First-principles data

With r2SCAN+rVV10, we obtain for the reaction O-SiH2(SiH3)* + H2O → O-SiH2(OH)* + SiH4 (co-reactant's ligand exchange; following O-H* + Si3H8 → O-SiH2(SiH3)* + SiH4; the grafted Si is bonded to one O of the surface) on α-cristobalite SiO2(101) with 4.9 single silanols per nm² (1.63 nm² cell) (remark: charges from the smooth valence density) a Bader charge of the reacting O atom at the transition state of -1.49 e and a Bader charge of the reacting H atom at the transition state of 0.66 e.